PBEsol gives a neutral Si vacancy in Si2P2S in Cmc21 (30-atom cell, from the pure elements) a formation energy of 3.0 eV.

r2SCAN+D3(BJ) predicts that a neutral missing Te atom (next to 2 Bi) in BiSb3Te6 in Cm (30-atom cell, from the pure elements) has a formation energy of 1.3 eV.

PBE gives a neutral missing Ni atom in Ni3CoSi8 in Pm-3m (24-atom cell, from the pure elements) a formation energy of 2.5 eV.

LDA predicts that a neutral missing O atom (site 2 of 3) in Sn5MgO6 in Cm (36-atom cell, from the pure elements) (remark: doubtful: it includes the strain energy of another functional's geometry) has a formation energy of 4.6 eV.

SevenNet-0 (machine-learned potential) gives a neutral Li-on-Na antisite defect in LiNa2SbO4 in P-6m2 (under -1% of biaxial strain in the (0001) plane (on the ordered crystal's own axes), 32-atom cell, from the pure elements) a formation energy of -0.3 eV.

SevenNet-0 (machine-learned potential) predicts that neutral interstitial O in ZrN in P6_3/mmc (36-atom cell, Zr-rich) has a formation energy of -0.9 eV.

LDA gives a neutral missing Sb atom (next to 3 Al and 1 Ga) in ordered Ga0.5Al0.5Sb in R3m (28-atom cell, from the pure elements) (remark: doubtful) a formation energy of 3.3 eV.

TPSS predicts that a neutral C-on-Al antisite defect (4-fold site) in rhombohedral Al4C3 (under -1.5% of biaxial strain in the (0001) plane, 28-atom cell, C-rich) (remark: doubtful: it includes the strain energy of another functional's geometry) has a formation energy of 4.7 eV.

optB86b-vdW predicts that neutral interstitial H in GeSi2 in C2/m (36-atom cell, Si-rich) (remark: doubtful: it includes the strain energy of another functional's geometry) has a formation energy of 1.5 eV.

PBE predicts that a neutral C interstitial in IrAl in P3m1 (under -3% of biaxial strain in the (0001) plane, 32-atom cell, Al-rich) has a formation energy of 1.7 eV.

SevenNet-0+D3(BJ) (machine-learned potential) gives neutral interstitial O in α-Cs3Sb2Cl9 in P321 (28-atom cell, from the pure elements) a formation energy of 0.6 eV.

PBE+D3(BJ) predicts that a neutral missing Nb atom (next to 6 Te) in NbSeTe in P-6m2 (24-atom cell, from the pure elements) has a formation energy of 2.3 eV.

PBEsol predicts that a neutral missing O atom in CuO in P4_2/mmc (32-atom cell, Cu-rich) has a formation energy of 0.9 eV.

PET-OMat-S (machine-learned potential) predicts that a neutral P vacancy (next to 2 Ga and 2 In) in In2GaP3 in Imm2 (30-atom cell, from the pure elements) has a formation energy of 2.4 eV.

r²SCAN gives a neutral Ni vacancy (site 1 of 3) in PdNi3Si4 in P21/m (32-atom cell, from the pure elements) (remark: doubtful: it includes the strain energy of another functional's geometry) a formation energy of 2.0 eV.

MACE-MPA-0 (machine-learned potential) gives a neutral Ge vacancy (next to 2 C and 2 Ge) in Ge3C in P-4m2 (32-atom cell, Ge-rich) (remark: doubtful: it relaxed to a cell whose proportions differ from the given one's by over 8%) a formation energy of 0.8 eV.

PBEsol+D3 gives a neutral Bi-on-Te antisite defect in BiTeCl in P6_3mc (under -1% of biaxial strain in the (0001) plane (on the ordered crystal's own axes), 24-atom cell, from the pure elements) (remark: doubtful: it includes the strain energy of another functional's geometry) a formation energy of 1.4 eV.

r²SCAN predicts that a neutral missing Mg atom in rock salt MgSe in Fm-3m (54-atom cell, Se-rich) has a formation energy of 1.9 eV.

PBEsol gives a neutral missing Se atom in a sheet of GaSe (64-atom cell, Ga-rich) (remark: doubtful: it includes the strain energy of another functional's geometry) a formation energy of 1.8 eV.

PBEsol gives a neutral Se-on-S antisite defect (site 2 of 5) in Zn6S5Se in Cm (24-atom cell, from the pure elements) (remark: doubtful: it includes the strain energy of another functional's geometry) a formation energy of 0.2 eV.

PBE gives a neutral missing Si atom in ordered Ge0.5Si0.5O2 in C222_1 (24-atom cell, from the pure elements) a formation energy of 14.4 eV.

PBE gives a neutral Se-on-Pt antisite defect in PtSeTe in P3m1 (27-atom cell, from the pure elements) (remark: doubtful: it includes the strain energy of another functional's geometry) a formation energy of 1.6 eV.

PET-OMat-S (machine-learned potential) predicts that a neutral missing Ru atom in RuZrO4 in Cmmm (24-atom cell, from the pure elements) has a formation energy of 3.8 eV.

PBEsol predicts that a neutral Hg-on-Zn antisite defect (site 1 of 3) in ordered Mg0.2Hg0.2Zn0.6S in Cm (30-atom cell, from the pure elements) has a formation energy of 1.3 eV.

RPBE predicts that a neutral missing Se atom in CuNaSe in P4/nmm (24-atom cell, from the pure elements) (remark: doubtful: it includes the strain energy of another functional's geometry) has a formation energy of 2.8 eV.

PBE gives a neutral missing O atom (site 1 of 4) in Nb2YLaO8 in C2 (24-atom cell, from the pure elements) (remark: doubtful: it includes the strain energy of another functional's geometry) a formation energy of 5.4 eV.

PBE gives a neutral missing Ta atom in TaSbO5 in C2/m (28-atom cell, from the pure elements) a formation energy of 16.8 eV.

SevenNet-l3i5 (machine-learned potential) predicts that a neutral missing F atom (site 3 of 4) in a sheet of Sn2PbBaF8 (24-atom cell, from the pure elements) has a formation energy of 4.1 eV.

PBE+D3(BJ) gives a neutral S self-interstitial in ordered In0.5Ga0.5S0.75Se0.25 in P3m1 (32-atom cell, from the pure elements) a formation energy of 1.4 eV.

r2SCAN+D3(BJ) gives neutral interstitial Li in SeS2 in C2 (24-atom cell, Se-rich) (remark: doubtful: it includes the strain energy of another functional's geometry) a formation energy of -0.9 eV.

MS2 predicts that a neutral O interstitial in rock-salt BaS in Fm-3m (32-atom cell, S-rich) (remark: doubtful: it includes the strain energy of another functional's geometry) has a formation energy of -1.2 eV.

PBEsol predicts that a neutral missing C atom (next to 1 Mo and 3 Si) in MoSiC2 in P6_3mc (32-atom cell, from the pure elements) has a formation energy of 1.4 eV.